Relaxed structures from a DFT study of a Si vacancy near the interface of nitrided SiO2 on Si0.75Ge0.25(110) strained to Si

They can include metastable forms and reference structures, such as a clean host or a free molecule. Learned potentials proposed many of the starting structures, and made any amorphous part.

A periodic cell (Ge24H4N8O68Si130, charge -1, net moment 1 μB), relaxed in r2SCAN:
234
Lattice="10.8886 0 0 0 11.5491 0 -0.7137 -0.4219 31.6983" pbc="T T T"
Si 1.345 7.776 0.533
Si 2.522 5.645 0.699
Si 7.758 1.777 0.88
Si 7.963 5.513 0.94
Si 6.688 7.492 0.922
Si 2.812 9.544 0.894
Si 6.545 11.343 0.939
Si 7.961 9.455 1.037
Si 1.238 11.353 1.004
Si 2.345 1.887 1.098
Si 1.069 3.857 1.115
Si 6.509 3.702 1.158
Ge 10.794 7.607 2.635
Si 9.312 1.787 2.736
Si 3.771 5.725 2.776
Si 9.313 5.697 2.845
Ge 5.305 7.535 2.882
Si 3.956 9.501 2.909
Si 9.341 9.513 2.916
Si 5.227 11.43 2.892
Si 10.712 11.419 2.904
Si 3.786 1.748 2.956
Ge 5.1 3.748 3.015
Si 10.597 3.761 2.968
Si 7.948 1.814 4.705
Si 1.134 7.564 4.748
Si 1.143 3.765 4.827
Si 2.506 5.677 4.782
Si 7.982 5.682 4.805
Ge 2.514 9.495 4.819
Si 6.59 11.459 4.809
Ge 2.465 1.788 4.908
Si 6.614 3.756 4.858
Si 6.595 7.55 4.88
Ge 7.97 9.496 4.871
Si 1.089 11.412 4.871
Ge 9.282 1.802 6.719
Si 9.324 5.693 6.736
Si 10.7 7.585 6.727
Si 5.27 3.778 6.784
Ge 10.719 3.771 6.805
Si 3.849 5.658 6.778
Si 5.22 7.566 6.782
Si 3.895 9.501 6.785
Si 9.323 9.483 6.836
Si 5.268 11.409 6.773
Si 10.651 11.396 6.787
Ge 3.907 1.819 6.857
Si 7.916 1.808 8.703
Si 6.556 3.735 8.729
Ge 7.945 5.668 8.685
Si 1.175 7.558 8.678
Si 6.538 7.593 8.736
Si 2.525 9.472 8.701
Si 7.946 9.489 8.747
Ge 1.155 11.429 8.725
Si 6.604 11.417 8.713
Si 2.511 1.833 8.791
Si 1.198 3.761 8.767
Ge 2.657 5.666 8.927
Si 9.3 1.798 10.616
Si -0.186 3.677 10.649
Si 5.176 7.521 10.648
Si -0.168 7.633 10.623
Si 3.84 9.433 10.649
Si -0.229 -0.123 10.673
Ge 5.213 -0.14 10.678
Si 3.845 1.841 10.711
Ge 5.135 3.848 10.656
Ge 9.372 5.663 10.659
Si 9.317 9.509 10.662
Ge 2.653 5.665 12.195
Si 7.928 1.801 12.526
Si 1.195 3.747 12.541
Si 1.174 -0.125 12.57
Si 2.514 1.794 12.646
Si 6.569 3.706 12.557
Ge 7.93 5.664 12.629
Si 1.174 7.571 12.551
Si 6.53 7.592 12.559
Si 2.514 9.499 12.585
Ge 7.957 9.505 12.636
Si 6.579 -0.094 12.654
Si -0.209 3.763 14.427
Ge 3.9 5.659 14.361
Ge -0.176 -0.147 14.534
Ge 9.296 1.822 14.479
Si 5.227 3.685 14.465
Si -0.19 7.584 14.498
Si 5.25 7.631 14.509
Si 3.899 9.552 14.507
Si 5.282 -0.115 14.636
Si 3.866 1.774 14.603
Si 9.346 5.673 14.552
Si 9.332 9.483 14.603
Si 1.115 3.741 16.327
Si 2.519 5.603 16.305
Si 6.534 3.701 16.38
Ge 1.278 7.615 16.389
Si 6.66 7.666 16.398
Si 2.582 9.596 16.443
Si 1.108 -0.126 16.546
Si 2.425 1.823 16.498
Ge 7.937 1.8 16.509
Ge 7.912 5.65 16.487
Si 8.08 9.515 16.611
Si 6.596 -0.192 16.654
Si 3.924 5.651 18.145
Si 5.221 7.575 18.195
Si 5.214 3.727 18.284
Si -0.153 3.788 18.271
Si 9.432 5.71 18.303
Si 3.747 1.792 18.431
Si 9.349 1.883 18.424
Si -0.009 7.513 18.354
Si 3.8 9.394 18.444
Si -0.246 -0.063 18.518
Si 5.085 -0.097 18.541
Si 9.479 9.391 18.584
O 0.958 3.988 19.498
O 6.333 4.012 19.505
H 8.499 1.953 19.648
O 3.196 5.857 19.618
O 2.744 8.927 19.648
O 5.962 7.466 19.665
O 0.724 0.225 19.823
O 9.059 5.937 19.925
N 0.65 7.105 19.972
O 8.627 9.049 19.969
O 5.634 0.412 20.075
N 3.162 1.425 20.104
Si 1.851 8.086 20.733
Si 1.664 1.054 20.834
Si 10.286 6.35 20.944
Si 4.62 1.297 21.035
Si 1.054 3.922 21.119
Si 6.002 4.049 21.097
Si 3.446 5.696 21.213
Si 5.921 7.145 21.241
O 4.966 2.849 21.333
O 0.895 2.35 21.477
N 5.19 5.559 21.515
Si 8.547 8.469 21.486
O 2.519 4.432 21.638
O 1.108 9.249 21.601
O 7.426 7.33 21.731
N -0.214 4.891 21.803
O 7.341 3.586 21.908
N 2.825 7.174 21.889
O 9.838 7.58 21.917
O 2.005 0.128 22.106
O 5.147 8.308 22.077
O 8.298 9.77 22.394
O 4.671 0.66 22.517
O 8.242 0.921 22.529
Si 1.718 10.232 22.721
Si 7.808 2.444 22.988
Si 3.811 8.133 22.973
O 3.092 9.553 23.253
Si 8.049 11.041 23.334
Si 10.018 4.514 23.364
O 9.183 3.111 23.564
Si 5.514 0.771 23.893
O 6.481 2.121 23.932
O 8.994 5.669 23.852
O 0.685 10.424 23.918
O 6.542 11.06 23.945
O 0.48 4.481 24.275
O 4.234 7.569 24.441
O 9.068 10.885 24.571
O 6.752 6.849 24.72
O 4.422 0.687 25.099
Si -0.33 10.634 25.124
Si 8.164 6.169 25.154
Si 5.333 6.989 25.486
Si 0.925 5.197 25.646
O 0.789 6.833 25.609
O 4.823 5.533 25.917
O 9.045 7.311 25.882
O 0.057 0.414 25.968
O 2.394 4.654 26.061
H 7.885 5.042 26.053
O -0.213 9.319 26.071
Si -0.369 7.733 26.364
Si 4.143 -0.06 26.511
O 4.971 10.123 26.507
O -0.236 4.767 26.696
Si 3.831 4.698 26.846
O 5.554 7.75 26.915
O 2.615 11.075 26.921
O 4.641 3.303 27.058
Si -0.429 0.808 27.459
O 8.973 0.163 27.606
Si 5.623 9.19 27.642
O 4.733 0.825 27.717
O -0.441 2.389 27.706
O 7.147 9.688 27.861
O -0.27 7.461 27.957
Si -0.177 3.937 28.066
Si 4.843 2.305 28.324
O 3.584 5.334 28.32
Si 1.904 10.742 28.358
O 0.62 0.153 28.514
O 1.496 9.197 28.607
Si 8.207 10.669 28.577
O 1.283 4.165 28.696
O 9.626 4.545 29.096
O 4.809 9.229 29.072
O 6.199 2.293 29.203
Si 0.699 7.887 29.177
O 9.348 9.737 29.238
O 3.631 2.702 29.298
Si 2.326 5.222 29.351
O 1.767 6.721 29.457
O 2.971 11.061 29.549
O 7.44 -0.001 29.692
O 8.602 2.394 29.984
Si 7.26 1.532 30.202
Si 4.005 10.016 30.266
Si 9.143 3.836 30.468
H 2.696 0.98 30.743
N -0.098 8.037 30.709
Si 9.679 9.352 30.771
Si 3.427 3.102 30.854
N 2.646 4.651 30.934
O 8.093 4.801 31.227
O 4.986 10.892 31.199
O 3.122 9.074 31.256
N 2.613 1.736 31.416
O -0.498 3.489 31.407
H 5.08 7.111 31.426
O 4.878 3.345 31.5
O 8.288 8.945 31.459
O -0.561 10.673 31.466

A periodic cell (Ge24H4N8O68Si130, charge -1, net moment 1 μB), relaxed in r2SCAN:
234
Lattice="10.8886 0 0 0 11.5491 0 -0.7137 -0.4219 31.6983" pbc="T T T"
Si 1.306 7.75 0.531
Si 2.487 5.616 0.67
Si 7.706 1.734 0.872
Si 7.915 5.474 0.94
Si 6.644 7.457 0.932
Si 2.782 9.511 0.894
Si 1.207 11.318 1.022
Si 6.497 11.305 0.951
Si 2.308 1.856 1.102
Si 1.033 3.827 1.109
Si 7.913 9.421 1.064
Si 6.457 3.66 1.157
Ge 10.738 7.584 2.626
Si 9.259 1.727 2.714
Si 3.739 5.686 2.705
Si 9.275 5.66 2.836
Si 10.524 3.699 2.935
Ge 5.271 7.496 2.905
Si 3.92 9.461 2.914
Si 5.192 11.393 2.919
Si 10.664 11.368 2.918
Si 3.724 1.696 2.982
Ge 5.05 3.697 3.022
Si 9.282 9.47 2.956
Si 2.362 5.599 4.597
Si 7.941 1.774 4.708
Si 1.056 7.533 4.747
Si 1.043 3.695 4.794
Si 6.599 3.708 4.846
Si 7.96 5.638 4.8
Ge 2.468 9.45 4.819
Si 6.575 11.423 4.831
Ge 2.378 1.718 4.936
Si 6.565 7.492 4.911
Ge 7.93 9.443 4.942
Si 0.995 11.326 4.917
Si 3.748 5.572 6.459
Ge 9.303 1.784 6.719
Si 5.09 7.449 6.727
Ge 3.889 1.777 6.84
Si 5.243 3.736 6.752
Ge 10.707 3.794 6.836
Si 9.241 5.681 6.772
Si 10.644 7.564 6.776
Si 3.882 9.464 6.765
Si 5.268 11.37 6.795
Si 10.554 11.302 6.868
Si 9.142 9.378 7.019
Ge 2.793 5.756 8.642
Ge 1.165 -0.09 8.732
Si 7.955 1.759 8.691
Si 6.553 3.616 8.718
Ge 7.779 5.632 8.689
Si 1.221 7.613 8.669
Si 2.571 9.528 8.705
Si 6.601 -0.112 8.751
Si 2.529 1.865 8.79
Si 1.282 3.83 8.764
Si 5.466 6.518 8.882
Si 7.74 9.42 9.071
Si 5.89 8.229 10.34
Si 9.355 1.856 10.6
Si -0.145 3.765 10.626
Ge 9.341 5.72 10.605
Si -0.125 7.654 10.62
Si 3.978 9.6 10.603
Si -0.171 -0.062 10.699
Ge 5.231 0.08 10.705
Si 3.846 2.01 10.727
Ge 5.162 4.011 10.659
Si 9.393 9.573 10.735
Ge 2.795 5.653 12.155
Si 7.987 1.892 12.517
Si 1.23 3.828 12.543
Si 1.281 7.567 12.514
Si 6.667 7.721 12.517
Si 2.62 9.513 12.542
Si 1.264 -0.101 12.564
Si 6.612 3.79 12.558
Ge 7.987 5.739 12.623
Si 6.646 -0.006 12.659
Si 2.534 1.863 12.659
Ge 8.076 9.612 12.727
Si -0.161 3.832 14.43
Ge 3.945 5.71 14.352
Si 5.303 7.69 14.44
Ge -0.084 -0.083 14.537
Ge 9.365 1.88 14.466
Si 5.285 3.747 14.475
Si 9.402 5.744 14.548
Si -0.098 7.635 14.471
Si 3.962 9.61 14.489
Si 5.336 -0.05 14.631
Si 3.917 1.841 14.6
Si 9.44 9.552 14.659
Si 1.173 3.799 16.323
Si 2.585 5.657 16.302
Si 6.597 3.745 16.381
Ge 1.339 7.663 16.386
Si 6.702 7.716 16.358
Si 2.643 9.644 16.429
Ge 8 1.842 16.496
Si 2.486 1.883 16.5
Ge 7.961 5.706 16.476
Si 1.181 -0.067 16.552
Si 8.131 9.557 16.624
Si 6.649 -0.142 16.651
Si 3.981 5.687 18.14
Si 5.27 7.616 18.177
Si -0.103 3.834 18.26
Si 5.273 3.764 18.285
Si 9.479 5.755 18.29
Si 0.038 7.555 18.344
Si 3.797 1.836 18.435
Si 9.408 1.925 18.413
Si 3.851 9.434 18.435
Si 5.135 -0.055 18.54
Si -0.193 -0.025 18.514
Si 9.524 9.429 18.585
O 1.002 4.029 19.492
O 6.385 4.042 19.514
H 8.553 1.998 19.633
O 3.238 5.891 19.606
O 2.784 8.965 19.63
O 6.01 7.505 19.651
O 0.763 0.254 19.83
O 9.102 5.981 19.911
N 0.69 7.143 19.965
O 8.677 9.083 19.97
O 5.677 0.449 20.078
N 3.201 1.454 20.103
Si 1.892 8.127 20.719
Si 1.703 1.087 20.837
Si 10.326 6.385 20.936
Si 4.657 1.329 21.036
Si 1.089 3.958 21.113
Si 6.034 4.081 21.101
Si 3.481 5.732 21.201
Si 5.959 7.177 21.227
O 4.994 2.883 21.334
O 0.933 2.387 21.471
N 5.224 5.594 21.505
Si 8.582 8.494 21.481
O 2.552 4.473 21.633
O 1.149 9.289 21.587
O 7.465 7.349 21.718
N -0.187 4.92 21.792
O 7.362 3.611 21.925
N 2.862 7.212 21.872
O 9.877 7.61 21.916
O 2.033 0.168 22.117
O 5.187 8.337 22.072
O 8.309 9.788 22.387
O 4.7 0.687 22.516
O 8.251 0.936 22.528
Si 1.752 10.263 22.72
Si 7.825 2.458 22.995
Si 3.845 8.164 22.961
O 3.129 9.585 23.244
Si 10.031 4.529 23.345
Si 8.061 11.055 23.331
O 9.208 3.12 23.555
O 8.998 5.678 23.829
Si 5.531 0.784 23.901
O 6.501 2.134 23.946
O 0.716 10.434 23.918
O 6.559 11.072 23.952
O 0.487 4.493 24.262
O 4.246 7.583 24.427
O 9.087 10.888 24.56
O 6.744 6.828 24.714
O 4.429 0.681 25.098
Si 8.165 6.161 25.136
Si -0.314 10.631 25.116
Si 5.324 6.976 25.477
Si 0.911 5.185 25.65
O 0.786 6.821 25.63
O 4.791 5.526 25.9
O 9.038 7.311 25.863
O 0.057 0.407 25.973
H 7.898 5.027 26.029
O 2.373 4.627 26.066
O -0.207 9.31 26.056
Si -0.381 7.728 26.361
Si 4.133 -0.073 26.506
O 4.954 10.106 26.507
O -0.267 4.745 26.679
Si 3.813 4.686 26.841
O 5.541 7.729 26.91
O 2.603 11.063 26.917
O 4.631 3.297 27.062
Si -0.448 0.788 27.461
O 8.961 0.129 27.604
Si 5.603 9.167 27.64
O 4.722 0.812 27.713
O -0.479 2.369 27.705
O 7.128 9.66 27.857
O -0.309 7.462 27.956
Si -0.216 3.919 28.053
Si 4.819 2.291 28.323
O 3.558 5.322 28.314
Si 1.887 10.725 28.352
O 0.605 0.139 28.516
O 1.47 9.182 28.604
Si 8.18 10.647 28.576
O 1.247 4.15 28.675
O 9.584 4.52 29.087
O 4.786 9.2 29.07
O 6.168 2.287 29.213
Si 0.666 7.876 29.176
O 3.593 2.67 29.288
Si 2.29 5.204 29.332
O 9.307 9.718 29.262
O 1.728 6.701 29.446
O 2.954 11.036 29.544
O 7.395 -0.019 29.674
O 8.574 2.361 29.992
Si 7.225 1.508 30.201
Si 3.974 9.98 30.263
Si 9.11 3.809 30.463
N -0.13 8.019 30.71
H 2.669 0.944 30.752
Si 3.383 3.072 30.843
Si 9.645 9.331 30.791
N 2.602 4.62 30.909
O 8.052 4.761 31.23
O 3.079 9.04 31.246
O 4.945 10.849 31.21
N 2.576 1.705 31.418
O -0.52 3.473 31.391
H 5.025 7.084 31.445
O 4.829 3.322 31.498
O 8.267 8.922 31.505
O -0.591 10.651 31.482

A periodic cell (Ge24H4N8O68Si130, charge -1, net moment 1 μB), relaxed in r2SCAN:
234
Lattice="10.8886 0 0 0 11.5491 0 -0.7137 -0.4219 31.6983" pbc="T T T"
Si 1.417 7.747 0.549
Si 2.601 5.622 0.709
Si 7.833 1.74 0.882
Si 2.894 9.503 0.922
Si 6.618 11.307 0.95
Si 8.047 5.479 0.966
Si 6.767 7.454 1.008
Si 1.327 11.318 1.023
Si 2.437 1.856 1.093
Si 1.152 3.824 1.116
Si 8.034 9.422 1.06
Si 6.591 3.671 1.164
Si 9.405 1.739 2.742
Ge -0.003 7.57 2.656
Si 3.861 5.687 2.79
Si 3.885 1.702 2.947
Si 9.407 5.659 2.858
Si 4.043 9.45 2.948
Si 9.43 9.47 2.925
Si 5.316 11.38 2.908
Si 10.813 11.372 2.929
Ge 5.188 3.706 3.018
Si 10.689 3.718 2.975
Ge 5.398 7.489 2.989
Si 8.042 1.755 4.71
Si 1.257 3.709 4.819
Si 6.717 3.705 4.849
Si 2.609 5.636 4.795
Si 8.075 5.638 4.811
Si 1.235 7.519 4.77
Si 6.684 11.4 4.823
Ge 2.578 1.738 4.899
Ge 2.631 9.436 4.886
Ge 8.067 9.44 4.882
Si 1.207 11.363 4.891
Si 6.685 7.5 5.016
Ge 9.37 1.738 6.729
Si 9.46 5.622 6.697
Ge 4.018 1.766 6.846
Ge -0.063 3.694 6.78
Si 5.373 3.732 6.762
Si 3.953 5.606 6.791
Si -0.068 7.524 6.757
Si 9.456 9.44 6.81
Si -0.122 11.348 6.795
Si 5.365 11.351 6.79
Si 4.006 9.434 6.887
Si 5.349 7.503 7
Ge 8.116 5.569 8.637
Si 7.969 1.778 8.695
Si 1.322 3.685 8.71
Si 6.628 3.699 8.717
Si 1.306 7.448 8.715
Si 8.105 9.492 8.708
Si 6.678 11.361 8.737
Si 2.598 1.752 8.756
Si 2.617 9.374 8.806
Ge 1.25 11.357 8.751
Ge 2.837 5.536 8.944
Si 6.844 7.54 8.938
Ge 5.044 3.922 10.513
Si 9.32 1.811 10.617
Si -0.047 3.617 10.59
Ge 9.537 5.568 10.6
Si -0.103 7.608 10.613
Si 9.425 9.527 10.632
Si -0.19 -0.082 10.66
Si 3.907 1.81 10.675
Ge 5.221 11.346 10.684
Si 3.795 9.41 10.872
Si 6.741 7.449 11.396
Si 4.562 7.448 12.017
Ge 7.936 5.633 12.424
Si 7.859 1.835 12.491
Si 6.467 3.744 12.457
Si 1.3 3.837 12.482
Ge 2.643 5.924 12.543
Ge 7.854 9.41 12.454
Si 6.564 -0.118 12.641
Si 1.075 0.06 12.61
Si 2.566 1.866 12.626
Si 1.086 7.738 12.633
Si 2.365 9.71 12.683
Si -0.234 3.858 14.337
Ge 9.218 1.927 14.445
Si 5.188 3.742 14.446
Si 4.953 7.718 14.431
Ge 10.547 -0.089 14.507
Si 9.244 5.738 14.454
Si -0.304 7.647 14.515
Si 9.177 9.494 14.52
Si 5.239 -0.087 14.634
Si 3.844 1.819 14.609
Si 3.724 9.679 14.606
Ge 3.79 5.662 14.652
Si 6.542 7.723 16.232
Si 0.972 3.746 16.319
Si 6.464 3.756 16.372
Ge 7.827 5.715 16.418
Ge 1.173 7.673 16.399
Si 0.944 -0.064 16.537
Si 2.33 1.852 16.472
Ge 7.878 1.873 16.498
Si 2.329 5.611 16.462
Si 2.433 9.681 16.522
Si 6.543 -0.134 16.64
Si 7.981 9.546 16.564
Si 5.136 7.594 18.105
Si 3.819 5.68 18.181
Si -0.276 3.817 18.27
Si 5.123 3.759 18.269
Si 9.34 5.766 18.272
Si 3.658 1.812 18.416
Si -0.098 7.564 18.361
Si 5.023 -0.06 18.525
Si -0.367 -0.008 18.526
Si 9.225 1.931 18.461
Si 3.731 9.423 18.458
Si 9.379 9.43 18.561
O 0.869 4.038 19.468
O 6.255 4.025 19.485
O 5.924 7.449 19.562
H 8.333 1.998 19.652
O 3.139 5.937 19.659
O 2.723 8.929 19.687
O 0.65 0.24 19.805
O 8.985 5.963 19.906
O 8.53 9.099 19.95
N 0.581 7.136 19.963
O 5.57 0.459 20.055
N 3.09 1.444 20.096
Si 1.794 8.091 20.744
Si 1.586 1.073 20.818
Si 10.213 6.376 20.927
Si 4.553 1.326 21.026
Si 0.987 3.952 21.088
Si 5.941 4.069 21.081
Si 3.386 5.718 21.242
Si 5.856 7.17 21.153
O 4.895 2.878 21.328
O 0.814 2.378 21.436
N 5.138 5.586 21.494
Si 8.474 8.507 21.464
O 2.458 4.438 21.616
O 1.051 9.266 21.595
O 7.344 7.374 21.685
N -0.268 4.925 21.789
O 7.286 3.599 21.881
N 2.746 7.18 21.929
O 9.759 7.608 21.891
O 5.057 8.341 21.956
O 1.919 0.159 22.101
O 8.263 9.799 22.391
O 4.623 0.68 22.505
O 8.224 0.948 22.532
Si 1.671 10.25 22.709
Si 3.778 8.17 22.938
Si 7.768 2.471 22.972
O 3.065 9.594 23.214
Si 8.029 11.068 23.337
Si 9.991 4.543 23.358
O 9.134 3.152 23.551
Si 5.479 0.788 23.876
O 6.439 2.144 23.91
O 8.989 5.71 23.855
O 0.655 10.402 23.922
O 6.516 11.086 23.931
O 0.46 4.488 24.261
O 4.263 7.637 24.396
O 9.047 10.9 24.577
O 6.76 6.883 24.714
O 4.402 0.688 25.093
Si -0.352 10.621 25.131
Si 8.152 6.175 25.163
Si 5.33 7.024 25.458
Si 0.927 5.183 25.639
O 0.782 6.82 25.616
O 4.796 5.569 25.861
O 9.037 7.278 25.94
O 0.078 0.39 25.972
O 2.402 4.636 26.041
H 7.847 5.025 26.024
O -0.242 9.301 26.075
Si -0.371 7.715 26.387
Si 4.173 -0.059 26.514
O 5.065 10.166 26.521
O -0.212 4.736 26.702
Si 3.847 4.709 26.816
O 5.547 7.763 26.897
O 2.664 11.023 26.933
O 4.697 3.337 27.041
Si -0.385 0.78 27.472
O 9.02 0.132 27.622
Si 5.673 9.189 27.645
O 4.735 0.857 27.707
O -0.395 2.361 27.719
O 7.211 9.635 27.882
O -0.24 7.449 27.977
Si -0.129 3.91 28.074
Si 4.899 2.332 28.305
O 3.607 5.345 28.291
Si 1.954 10.71 28.375
O 0.674 0.128 28.518
O 1.54 9.168 28.623
Si 8.258 10.636 28.594
O 1.333 4.137 28.698
O 9.681 4.519 29.11
O 4.858 9.221 29.074
O 6.264 2.284 29.176
Si 0.74 7.862 29.194
O 3.703 2.736 29.293
Si 2.375 5.199 29.349
O 9.408 9.726 29.267
O 1.798 6.689 29.47
O 3.018 11.032 29.568
O 7.472 -0.022 29.687
O 8.658 2.368 30
Si 7.306 1.514 30.195
Si 4.062 9.993 30.282
Si 9.208 3.807 30.483
H 2.783 0.97 30.729
N -0.041 8.01 30.732
Si 9.74 9.326 30.797
Si 3.507 3.098 30.858
N 2.718 4.64 30.935
O 8.167 4.778 31.245
O 5.047 10.864 31.216
O 3.195 9.041 31.276
N 2.697 1.723 31.406
O -0.424 3.458 31.412
O 4.961 3.333 31.503
O 8.342 8.913 31.468
O -0.492 10.637 31.501
H 5.104 7.068 31.554

A periodic cell (Ge24H4N8O68Si130), relaxed in r2SCAN:
234
Lattice="10.8886 0 0 0 11.5491 0 -0.7137 -0.4219 31.6983" pbc="T T T"
Si 1.355 7.777 0.535
Si 2.521 5.641 0.719
Si 7.766 1.773 0.885
Si 7.964 5.508 0.943
Si 6.686 7.485 0.933
Si 2.82 9.545 0.896
Si 6.553 11.339 0.941
Si 7.962 9.446 1.045
Si 1.239 11.348 1.013
Si 2.346 1.883 1.102
Si 1.071 3.853 1.124
Si 6.515 3.696 1.168
Ge 10.802 7.6 2.64
Si 9.314 1.786 2.745
Si 3.771 5.719 2.827
Si 9.317 5.695 2.848
Ge 5.306 7.53 2.897
Si 3.963 9.499 2.913
Si 9.344 9.503 2.927
Si 5.236 11.426 2.897
Si 10.711 11.415 2.913
Si 3.794 1.744 2.958
Ge 5.105 3.744 3.026
Si 10.602 3.762 2.979
Si 7.949 1.814 4.714
Si 1.151 3.761 4.837
Si 7.983 5.679 4.804
Si 1.142 7.564 4.755
Ge 2.52 9.494 4.82
Si 6.594 11.455 4.816
Ge 2.473 1.786 4.907
Si 6.611 3.758 4.87
Si 2.508 5.676 4.864
Si 6.589 7.54 4.897
Ge 7.971 9.488 4.883
Si 1.099 11.411 4.87
Ge 9.287 1.791 6.723
Si 9.335 5.696 6.726
Si 10.702 7.585 6.721
Si 5.271 3.777 6.805
Ge 10.711 3.768 6.795
Si 5.227 7.571 6.815
Si 3.893 9.498 6.785
Si 9.336 9.493 6.841
Si 5.261 11.409 6.771
Si 10.674 11.396 6.791
Ge 3.905 1.822 6.858
Si 3.858 5.66 6.913
Si 7.919 1.789 8.699
Si 6.599 3.743 8.711
Ge 7.97 5.681 8.669
Si 1.133 7.601 8.704
Si 6.579 7.614 8.736
Si 2.543 9.466 8.713
Si 7.96 9.515 8.742
Ge 1.172 11.426 8.735
Si 6.587 11.419 8.708
Si 2.52 1.834 8.796
Si 1.136 3.709 8.787
Ge 2.498 5.647 9.063
Si 9.273 1.767 10.616
Ge 5.224 3.903 10.646
Si 5.247 7.421 10.64
Si -0.219 7.662 10.627
Si 3.863 9.361 10.65
Si -0.214 -0.12 10.674
Si 3.855 1.901 10.711
Si 10.639 3.648 10.652
Ge 9.361 5.668 10.662
Si 9.298 9.546 10.665
Ge 5.207 11.403 10.678
Ge 2.478 5.649 12.104
Si 7.923 1.783 12.526
Si 1.132 3.696 12.53
Si 1.126 7.614 12.541
Si 6.564 7.612 12.549
Si 1.189 -0.126 12.562
Si 2.523 1.797 12.642
Si 6.601 3.717 12.566
Ge 7.949 5.677 12.646
Si 2.528 9.493 12.573
Ge 7.966 9.53 12.643
Si 6.559 -0.093 12.66
Ge 3.897 5.66 14.236
Si 5.22 3.685 14.44
Si -0.225 3.761 14.442
Ge -0.162 -0.144 14.529
Ge 9.291 1.813 14.476
Si -0.196 7.587 14.516
Si 5.248 7.635 14.469
Si 3.893 9.55 14.503
Si 5.271 -0.116 14.64
Si 3.861 1.776 14.603
Si 9.348 5.676 14.568
Si 9.336 9.495 14.603
Si 2.528 5.605 16.231
Si 1.122 3.744 16.32
Si 6.524 3.709 16.363
Ge 1.286 7.613 16.387
Si 6.649 7.662 16.371
Si 2.579 9.598 16.437
Si 1.109 -0.122 16.545
Si 2.425 1.824 16.498
Ge 7.925 1.801 16.499
Ge 7.904 5.652 16.489
Si 8.072 9.512 16.601
Si 6.589 -0.193 16.651
Si 3.934 5.651 18.105
Si 5.22 7.58 18.177
Si 5.212 3.722 18.272
Si -0.155 3.794 18.26
Si 9.428 5.711 18.301
Si 3.743 1.792 18.433
Si 9.345 1.89 18.41
Si -0.01 7.51 18.35
Si 3.795 9.396 18.437
Si -0.253 -0.06 18.513
Si 5.081 -0.097 18.542
Si 9.477 9.39 18.576
O 0.947 3.989 19.488
O 6.336 4.008 19.483
H 8.495 1.968 19.632
O 3.189 5.854 19.571
O 5.974 7.468 19.636
O 2.73 8.932 19.627
O 0.716 0.233 19.813
O 9.06 5.933 19.92
N 0.646 7.107 19.963
O 8.631 9.048 19.959
O 5.63 0.409 20.071
N 3.159 1.421 20.097
Si 1.846 8.091 20.724
Si 1.658 1.055 20.832
Si 10.285 6.351 20.944
Si 4.618 1.297 21.034
Si 1.051 3.926 21.111
Si 6.005 4.05 21.079
Si 3.445 5.7 21.172
Si 5.924 7.148 21.216
O 4.965 2.852 21.308
O 0.894 2.354 21.468
N 5.189 5.562 21.476
Si 8.546 8.475 21.482
O 2.523 4.436 21.604
O 1.103 9.252 21.59
O 7.426 7.331 21.712
N -0.21 4.896 21.802
O 7.341 3.587 21.891
N 2.831 7.175 21.859
O 9.838 7.584 21.91
O 5.146 8.313 22.043
O 1.997 0.127 22.099
O 8.296 9.777 22.383
O 4.667 0.668 22.516
O 8.245 0.926 22.523
Si 1.716 10.229 22.718
Si 7.809 2.449 22.98
Si 3.817 8.132 22.951
O 3.094 9.549 23.232
Si 8.051 11.047 23.329
Si 10.022 4.52 23.367
O 9.181 3.12 23.556
Si 5.515 0.778 23.893
O 6.48 2.13 23.922
O 9.001 5.679 23.85
O 0.69 10.416 23.92
O 6.544 11.068 23.939
O 0.483 4.483 24.278
O 4.246 7.569 24.415
O 9.072 10.883 24.564
O 6.756 6.847 24.72
O 4.425 0.695 25.1
Si -0.329 10.629 25.125
Si 8.167 6.165 25.157
Si 5.334 6.993 25.478
O 0.791 6.83 25.616
Si 0.928 5.194 25.653
O 4.812 5.545 25.916
O 9.046 7.302 25.896
O 0.058 0.41 25.97
H 7.886 5.03 26.044
O 2.394 4.649 26.074
O -0.216 9.315 26.073
Si -0.368 7.729 26.371
Si 4.148 -0.052 26.513
O 4.991 10.141 26.51
O -0.23 4.762 26.704
Si 3.832 4.707 26.855
O 5.549 7.76 26.904
O 2.624 11.067 26.924
O 4.654 3.319 27.073
Si -0.424 0.804 27.463
O 8.978 0.161 27.614
Si 5.63 9.194 27.64
O 4.725 0.837 27.722
O -0.432 2.385 27.716
O 7.156 9.679 27.869
O -0.261 7.46 27.966
Si -0.169 3.934 28.074
Si 4.845 2.314 28.331
O 3.583 5.343 28.332
Si 1.911 10.739 28.36
O 0.626 0.147 28.517
O 1.507 9.194 28.62
Si 8.213 10.665 28.581
O 1.286 4.165 28.717
O 9.632 4.543 29.106
O 4.814 9.233 29.072
O 6.198 2.291 29.219
Si 0.706 7.886 29.185
O 9.352 9.735 29.25
O 3.634 2.712 29.309
Si 2.33 5.223 29.366
O 1.768 6.72 29.486
O 2.975 11.063 29.556
O 7.443 -0.006 29.699
O 8.606 2.391 29.993
Si 7.265 1.528 30.203
Si 4.012 10.018 30.265
Si 9.145 3.834 30.473
H 2.691 0.978 30.744
N -0.092 8.037 30.72
Si 9.681 9.348 30.78
Si 3.427 3.1 30.865
N 2.651 4.652 30.957
O 8.092 4.799 31.233
O 4.992 10.891 31.206
O 3.132 9.078 31.264
N 2.61 1.732 31.421
O -0.505 3.488 31.426
H 5.068 7.105 31.445
O 4.876 3.335 31.519
O 8.293 8.932 31.473
O -0.566 10.668 31.483
